Computed values

Compound & Space group & Method & Result \\
\hline
CdRhPuO6 & P-31c & r²SCAN shifted to the HSE06 gap & zero-frequency electronic refractive index 2.79; high-frequency dielectric constant 7.81; n(589 nm) 3.07; long-wavelength refractive-index anisotropy 0.592; birefringence at 589 nm 0.505; photon energy hν at the 1 per micron onset of direct absorption 1.79 eV \\
Li2USnCl8 & P-1 & r²SCAN+U & E_hull 36 meV atom⁻¹; crystallographic density Dx 3.19 g cm⁻³ \\
yttrium dichloride (YCl2) & R3m & r²SCAN+rVV10 shifted to the HSE06 gap & zero-frequency electronic refractive index 2.24; high-frequency dielectric constant 5.04; n(589 nm) 2.70; long-wavelength refractive-index anisotropy 0.462; birefringence at 589 nm 0.980; photon energy hν at the 1 per micron onset of direct absorption 1.79 eV \\
SbTe3 & Pmmm & r²SCAN+rVV10 & mean net atomic charge of Sb from Bader analysis 0.27 e; mean net atomic charge of Te from Bader analysis -0.09 e \\
Nb3Mn2Fe & P4/mmm & r²SCAN & Nb 4d PDOS at EF (states/eV/Nb atom) 0.50; Mn 3d PDOS at EF (states/eV/Mn atom) 0.45; Fe 3d PDOS at EF (states/eV/Fe atom) 0.77 \\
LaW2Ge2C & P4/mmm & r²SCAN & volume-specific absorption cross-section σ_abs/V of a small sphere in H₂O (400–700 nm) 12 μm²/μm³; volume-specific absorption cross-section σ_abs/V of a small sphere in H₂O (700–1350 nm) 5.2 μm²/μm³ \\
PtC4N2H16Cl6 & Immm & r²SCAN+rVV10 shifted to the HSE06 gap & photon energy hν at the 1 per micron onset of direct absorption 3.85 eV; theoretical E_onset − Eg 0.26 eV; photon energy hν at the 10 per micron onset of direct absorption 4.40 eV; direct-transition absorption coefficient α(589 nm) 0.00 per μm; theoretical maximum power conversion efficiency of a 0.5 μm thick solar cell from direct absorption 0.3 % \\
La3Rh2Cu2Si4 & Immm & r²SCAN & real part of the dielectric function at 633 nm -2.4; ε″(633 nm) 14 \\
samarium barium copper oxide (Ba2SmCu3O7) & Pmmm & r²SCAN & ρλ along the worst axis 513 ×10⁻¹⁶ Ω m² \\
NpAu2Si2 & I4/mmm & r²SCAN & first-neighbor distance r(Si–Si) 2.31 Å; nearest-neighbour Au–Si distance 2.56 Å; nearest-neighbour Np–Si distance 3.24 Å \\
TiMo2CoP4 & P-3m1 & r²SCAN & Mo NQCC (absolute value) 2.70 MHz; highest ν_NQR(Mo) 0.809 MHz; EFG tensor eigenvalue Vzz for Co 0.18 ×10²¹ V/m²; ηQ(Co) 0.00; Co NQCC (absolute value) 1.78 MHz; highest ν_NQR(Co) 0.381 MHz \\
Os2MnAl & Fm-3m & r²SCAN & Drude plasma energy ħΩ_p 2.94 eV; rms Fermi velocity ⟨v_F²⟩^(1/2) 3.45 ×10⁵ m/s; ρλ 21.1 ×10⁻¹⁶ Ω m² \\